compound	symmetry	method	result
Rb2Pu(BO3)2	R-3m, no. 166	r2SCAN+U	nearest neighbours (B–O) 1.38 Å; nearest neighbours (Pu–O) 2.24 Å; nearest neighbours (Rb–O) 2.95 Å
K3Zn2CoF9	P-3m1, no. 164	r2SCAN+U	nearest neighbours (Zn–F) 2.02 Å; nearest neighbours (Co–F) 2.03 Å; nearest neighbours (K–F) 2.86 Å
CsNaRuCl6	C2, no. 5	r2SCAN+rVV10 shifted to the HSE06 gap	computed onset above band gap 0.04 eV; onset of direct absorption at 10 per μm 3.07 eV; direct absorption at 589 nm 0.25 per μm; efficiency of an ideal solar cell 0.5 μm thick by direct absorption 9.3 %
TiVSe4	C2/m	r2SCAN+rVV10	energy of formation -1.1 eV/atom
Fe3(HPO4)4·4H2O	P21/c, no. 14	r2SCAN+U	computed least direct gap 1.32 eV
CsTlAsH	P3m1, no. 156	r2SCAN+rVV10	mean Bader basin volume (Cs) 39.6 Å³; mean Bader basin volume (Tl) 39.5 Å³; mean Bader basin volume (As) 35.0 Å³; mean Bader basin volume (H) 9.8 Å³
Ag4Au	C2/m, no. 12	DFT (r2SCAN)	electrons per atom (filled shells, Ag 4d) 9.9; band centre from the Fermi level (filled shells, Ag 4d) -4.73 eV; electrons per atom (filled shells, Au 5d) 9.8; band centre from the Fermi level (filled shells, Au 5d) -4.35 eV
Sr5LaSe6	C2/m, no. 12	r2SCAN+rVV10	absorption of a small sphere in water (400 to 700 nm) 0.86 μm²/μm³; absorption of a small sphere in water (700 to 1350 nm) 8.3 μm²/μm³
Ti3AlB4	Pmmm	DFT (r2SCAN)	computed band gap 0.0 eV
KNa2BiBr6	R3, no. 146	r2SCAN+rVV10	energy above hull 27 meV/atom; cohesive energy 2.90 eV/atom; density 3.92 g/cm³; formation energy with spin-orbit coupling -1.397 eV/atom
Ra2VBr6	P21/c, no. 14	r2SCAN+U+rVV10 shifted to the HSE06 gap	onset of direct absorption at 1 per μm 5.10 eV; computed onset above band gap 0.95 eV; onset of direct absorption at 10 per μm 5.89 eV; direct absorption at 589 nm 0.00 per μm; efficiency of an ideal solar cell 0.5 μm thick by direct absorption 0.0 %
Sr2Au4GeSi3	P-4m2	DFT (r2SCAN)	states at the Fermi level 0.35 per eV per atom
CH7N5O3	P-1, no. 2	r2SCAN+rVV10	computed least direct gap 4.00 eV
Rb2K3Br5	C2/m	DFT (r2SCAN)	r2SCAN gap without the coupling 4.69 eV
C24H24CuN6O8S2	P-1, no. 2	r2SCAN+rVV10	nearest neighbours (N–Cu) 2.04 Å
Pt2Zn	P2/m, no. 10	DFT (r2SCAN)	interband ε2 (0.5 eV) 79; interband ε2 (0.75 eV) 44; interband ε2 (1 eV) 33; interband ε2 (1.25 eV) 25; interband ε2 (1.5 eV) 23; interband ε2 (2 eV) 19
PdAuBr4	P-1	r2SCAN+rVV10	mean Bader basin volume (Pd) 18.6 Å³; mean Bader basin volume (Au) 24.6 Å³; mean Bader basin volume (Br) 30.5 Å³
TiF3	C2/c	r2SCAN+U shifted to the HSE06 gap	computed onset above band gap 0.33 eV; onset of direct absorption at 10 per μm 3.24 eV; direct absorption at 589 nm 0.00 per μm; efficiency of an ideal solar cell 0.5 μm thick by direct absorption 4.7 %
RbAg2IrCl8	P-1, no. 2	r2SCAN+rVV10	magnetisation 0.078 T; spin polarisation at Fermi level -77 %
TlAuCl4	C2/c, no. 15	r2SCAN with spin–orbit coupling	valence spin splitting 0.00 meV; valence spin splitting coefficient α 0.00 eV Å; conduction spin splitting 0.00 meV; conduction spin splitting coefficient α 0.00 eV Å
La6As3TeSe2	C2/m, no. 12	r2SCAN+rVV10	mean Bader charge (La) 1.60 e; mean Bader charge (As) -1.79 e; mean Bader charge (Te) -1.36 e; mean Bader charge (Se) -1.44 e
HfReSi	P-62m, no. 189	DFT (r2SCAN)	quadrupole coupling size (Re) 880 MHz; highest NQR line (Re) 264 MHz
YbNi2Si2	I4/mmm, no. 139	DFT (r2SCAN)	energy of formation -0.8 eV/atom
La2YSbO7	Imma	DFT (r2SCAN)	energy of formation -3.2 eV/atom